Simulation summary

Compound, Symmetry, Case, Functional, Remark, Result
ordered Ga₂Se₁.₅Te₁.₅, "Cm, #8", -, PBE+D3(BJ), -, formation enthalpy -0.3 eV per atom
AuAsO₃, "C2/c, #15", -, PBE+D4, doubtful: it includes the strain energy of another functional's geometry, formation enthalpy -0.5 eV per atom
half-Heusler CdCuSb, -, -, PBE, "doubtful: the k-mesh, or the interpolation on it, may be too coarse", average DOS within approximately ±0.4 eV of the Fermi level 0.289 states/eV per atom
ZrSSe, "P3m1, #156", "2D slab, 3-layer-thick film", PBE+D3(BJ), -, valence band maximum below the vacuum level 5.8 eV
ordered Ga₀.₅Al₀.₅P (112̄0), "R3m, #160", slab thickness = 7.8 Å, PBE, -, electron affinity χ 4.2 eV
CoAuIn₂Al₂, "R3̄m, #166", -, PET-OMat-S (machine-learned potential), -, min. optical phonon freq. at Γ (imag. as negative) 77.61 1/cm
NaCuSe (100), "P4/nmm, #129", slab thickness = 4.0 Å, r2SCAN, -, mean nearest-neighbour distance 2.508 Å; film thickness (nucleus to nucleus) 2.183 Å; smallest interatomic separation 2.401 Å
Ni₂Si, "P6̄2m, #189", -, AM05, -, average DOS within approximately ±0.4 eV of the Fermi level 0.472 states/eV per atom
ordered Mg₀.₃₇₅Zn₀.₆₂₅O, "Cm, #8", "Mg_Zn× (site 2 of 4), cell size N_atoms = 32", PBE, -, theoretical widest gap in the density of states around EF 1.692 eV; theoretical E_LUMO − E_HOMO 1.692 eV
InGaAsP, Pmc21, "(010) surface, 7.2 Å film", AM05, -, electron affinity χ 3.7 eV
Sn3Ge3P5N3, P-6, -, HSE06, -, theoretical electronic band gap 0.0 eV
BaPbSO₆, "F4̄3m, #216", "V_S×, cell size N_atoms = 36", r2SCAN+rVV10, "doubtful: the average over energy may be far from the value at the Fermi level itself, and can even change the other way", average DOS within approximately ±0.4 eV of the Fermi level 0.704 states/eV per atom
Bi₂Te₃, -, 2D slab, PBEsol, -, cell parameter a 4.337 Å; thickness between the outermost atoms 7.507 Å
ScCu3In2O6, P-3m1, "Co substituting for Cu (site 2 of 2), 1 in 9", PBEsol, "doubtful: the moment doesn't fit the electron count, so bands are partly filled on this k-mesh", net μ_spin per cell 2.127 Bohr magnetons; maximum site-projected spin moment 2.008 Bohr magnetons
Co₂GaAs, "P2₁, #4", -, PBE, -, bulk modulus B0 142 GPa
Na₃HF₂ (100), "C2/m, #12", slab thickness = 15.1 Å, PBE, -, electron affinity χ 1.0 eV
Cs2LiGaH4F2, C2/m, -, LDA, -, conduction-band effective mass 0.56 m_0
Sc₂TaNbO₈, "P2, #3", -, PBEsol, -, theoretical electronic band gap 3.6 eV
VO₂ (001), "Pnma, #62", slab thickness = 8.4 Å, PBEsol, -, mean nearest-neighbour distance 1.807 Å; film thickness (nucleus to nucleus) 6.968 Å; smallest interatomic separation 1.755 Å
ordered In₀.₅Al₀.₅Sb (112̄0), "R3m, #160", slab thickness = 4.5 Å, PBEsol, -, valence band maximum below the vacuum level 5.0 eV
C49 ZrSi₂, -, "V_Si× (next to 2 Si and 6 Zr), 30-site supercell, μ_Si at the Si-rich limit", WC, doubtful: it includes the strain energy of another functional's geometry, energy of formation 1.5 eV
Al₃Ga₃P₂As₃Sb, "Cm, #8", -, SCAN, doubtful: it includes the strain energy of another functional's geometry, formation enthalpy -0.4 eV per atom
Mg₂GeSiN₄, "Pc, #7", "V_N× (site 3 of 4), 32-atom host supercell, chemical potentials taken from the elemental phases", PBE, -, energy of formation 3.9 eV
ordered W₀.₅Mo₀.₅Te₂, "Cm, #8", "2D slab, 3-layer-thick film", revTPSS, doubtful, valence band maximum below the vacuum level 4.7 eV